DFT results

[r²SCAN] Tl2Si2O7 (C2/m): G = 44 GPa, modulus of elasticity in tension = 120 GPa
[r2SCAN+rVV10] monoclinic Cu2 Ge5 P8 Zn1 (C2, #5): atomic volume = 19.1 A^3/atom
[Meep, on r2SCAN+U with the gap of HSE06] CuPd3O4 (Pnnm): WGP ER (λ = 365 nm) = 20.9 dB, WGP transmittance at 365 nm = 70 %
[GGA-PBEsol] orthorhombic B1 Pt3 Sc1 (Cmm2, #35): calculated VBM–CBM gap = 0.00 eV
[r²SCAN] cubic C1 Cl3 Y3 (I4₁32, #214): G = 39 GPa, modulus of elasticity in tension = 96 GPa
[r²SCAN] Ag5Mn4Ga5CrTe15 (Cm): E_f = -0.37 eV per atom
[r²SCAN] hexagonal C1 N1 Re3 (P6₃mc, #186): atomic volume = 11.2 A^3/atom
[HSEsol] AuSi2P3 (Imm2): atomic volume = 18.7 A^3/atom
[r2SCAN+rVV10] orthorhombic Se4 Sn2 Zr1 (Pbam, #55), temperature: 300: r2SCAN Boltzmann-transport lattice thermal conductivity κ_l along the best-conducting direction at 300 K = 2.63 W/mK, isotopically pure average lattice thermal conductivity at 300 K (r2SCAN, BTE) = 1.17 W/mK, Γ_4ph/Γ_total of heat-carrying phonons at 300 K (r2SCAN, BTE) = 13.6 %, thermal-conductivity-weighted median phonon mean free path at 300 K from r2SCAN BTE calculations = 6.8 nm
[r2SCAN+rVV10] tetragonal Cl4 Cs2 Sn1 (I4/mmm, #139), (100) facet: surface energy σ = 0.14 J/m2
[r2SCAN+rVV10] hexagonal Nb1 Rb1 Se2 (P6₃/mmc, #194): total magnetic moment per atom = 0.00 μB per atom
[r2SCAN+rVV10] triclinic Br2 Cl1 I3 Nb1 Tl1 (P1, #1), (211) facet: surface energy σ = 0.14 J/m2
[r²SCAN] Sr2Hf7O16 (R-3): E_f = -3.74 eV per atom
[r2SCAN+rVV10] orthorhombic Al3 Ge10 P3 (Pmm2, #25), (010) facet: surface energy σ = 1.27 J/m2
[r²SCAN] BaSrTh2V4O12 (Pm): G = 73 GPa, modulus of elasticity in tension = 192 GPa
[r2SCAN+U] tetragonal Cu4 K2 O3 (I4/mmm, #139): atomic volume = 16.9 A^3/atom
[r²SCAN] triclinic As1 Na1 P2 S6 (P1, #1), (001) facet: surface energy σ = 0.02 J/m2
[r²SCAN] cubic Co1 Nb1 Pb1 (F4̄3m, #216): E_f = 0.04 eV per atom
[r2SCAN+rVV10] monoclinic As1 Li1 S1 Se1 (Cc, #9): G = 18 GPa, modulus of elasticity in tension = 44 GPa
[HSE] monoclinic I3 Sb2 Tl1 (C2/m, #12): calculated VBM–CBM gap = 0.78 eV
[Boltzmann equation in r2SCAN] Tl2BiSc5Te10 (C2/m), temperature: 300: mean fractional phonon linewidth at T = 300 K from r²SCAN Boltzmann transport calculations = 9.92 %
[Boltzmann equation in the hybrid HSE06] tetragonal B2 Be1 O4 (I4̄, #82), temperature: 300, grain: 20: orientationally averaged κ_ph at T = 300 K from the BTE with HSE06 force constants = 152.01 W/mK, min. principal κ_L (300 K, BTE, HSE06) = 140.98 W/mK, anisotropy factor κ_lat(max)/κ_lat(min) at T = 300 K from the BTE with the HSE06 hybrid functional = 1.23, average fractional linewidth Γ/ω at T = 300 K from the HSE06 phonon BTE = 0.20 %, κ_C/(κ_P + κ_C) at 300 K (phonon BTE, HSE06) = 0.07 %, isotropically averaged κ_ph for 20 nm grains at 300 K at the HSE06 level = 25.8 W/mK
[r²SCAN] Rb4Pt3S5 (R-3), (0001) surface: surface energy σ = 0.11 J/m2
[GGA-PBEsol] tetragonal Ac2 Ge2 In1 (P4/mbm, #127), (201) facet: vacuum work function = 3.24 eV